We ran r²SCAN on Ti2W3C2N3 (P-6m2) and found that its density is 11.62 g/cm³, its mean distance to the nearest neighbour is 2.142 Å, its lattice constant a is 2.901 Å, its lattice constant c is 13.99 Å and its mean distance from the Ti site to its 6 nearest neighbours is 2.196 Å. We ran v2-sregTM on zinc telluride (+1.6% uniaxial strain parallel to [111]) and found that its computed band gap is 1.5 eV. In experiments on unstrained ZnTe (zinc blende, F-43m), the band gap is 2.25 eV.